Calculated properties

We ran phonons at Γ and the response to a field (r2SCAN+rVV10) on NaGe3P3 [Pmc21, no. 26] (temperature: 300, bands: hse06, carriers: holes, doping: 19) and found that its ε_static as supplied to AMSET is 10.9 and its effective polar-optical-phonon (POP) energy is 25 meV.
When La5Sb3 [P63/mcm, no. 193] is calculated with r2SCAN meta-GGA, the bulk modulus is 55 GPa.